Calculated properties

BaAgSbSe3 (No. 11) by r2SCAN+rVV10 → E_f -0.95 eV per atom
W5Mo6Cr (No. 71) by DFT (r2SCAN) → E_f 0.05 eV per atom
Mg3ZnS4 (No. 215) by DFT (r2SCAN) → E_f -1.47 eV per atom
BaMgPt2In (I-4m2) by DFT (r2SCAN) → E_f -0.83 eV per atom
Sc2Al3Ge2 (C2/m) by DFT (r2SCAN) → E_f -0.52 eV per atom
GdYCu2O2Se2 (No. 99) by DFT (r2SCAN) → E_f -2.17 eV per atom
Ca4ZnAl (No. 123) by DFT (r2SCAN) → E_f -0.17 eV per atom
AgSeO4 (Pnma) by DFT (r2SCAN) → E_f -0.48 eV per atom
Ti2V2Mo5 (No. 1) by DFT (r2SCAN) → E_f -0.10 eV per atom
La3MgN (No. 65) by r2SCAN+rVV10 → E_f -0.70 eV per atom
NiSO3·6H2O (No. 146) by r2SCAN+U+rVV10 → E_f -1.14 eV per atom
InGa2Te3 (No. 12) by r2SCAN+rVV10 → E_f -0.41 eV per atom
NaCaRhH6 (No. 216) by DFT (r2SCAN) → E_f -0.58 eV per atom
K2InPuCl8 (No. 10) by r2SCAN+rVV10 → E_f -2.04 eV per atom
La2RuAgIn (P21/m) by DFT (r2SCAN) → E_f -0.40 eV per atom
NaFeCl5 (No. 15) by r2SCAN+U+rVV10 → E_f -1.07 eV per atom